BaCu₂P₂ [P4/nmm, tetragonal] (-1.5% biaxial strain in the (001) plane) was studied in MACE-MPA-0 (machine-learned potential), where its energy relative to the unstrained cell equals 3.255 meV/atom and its mean in-plane stress, positive in tension equals -1.887 GPa. KCo₂Se₂ [I4/mmm, tetragonal] was studied in PBEsol+SOC, where its magnetic moment equals 0.35 μB per atom. ZrCrSb [Pnma, orthorhombic] was studied in r2SCAN, where its volume equals 20.0 Å³ per atom. Within HSE06, Ga₂YB₂N₅ [R3m, rhombohedral] is found to have a calculated smallest direct gap of 2.550 eV and a median energy of the optical transitions of 8.451 eV. Within LDA, MnFe₂Ni₅ [Cmmm, orthorhombic] is found to have a magnetic moment of 1.34 μB per atom. Within HSE06, BaAlBO3F2 [P63/m] (at 8 GPa) (remark: doubtful) is found to have a hole mass (harmonic mean over directions) of 4.849 m_e. BaLa₂Nb₂O₉ [I4/mmm, tetragonal] (+1% uniaxial strain along [100]) was studied in PBEsol, where its energy relative to the unstrained cell equals 1.061 meV/atom and its uniaxial stress, positive in tension equals 2.577 GPa. Within r2SCAN, Y4Cu2ZnGa [R-3m] is found to have an elastic constant C33 of 120.6 GPa, an elastic constant C44 of 33.55 GPa, a Poisson's ratio (Hill average) of 0.284, a longitudinal speed of sound in a polycrystal of 4.496 km/s, a transverse speed of sound in a polycrystal of 2.467 km/s and an elastic Debye temperature of 292.8 K.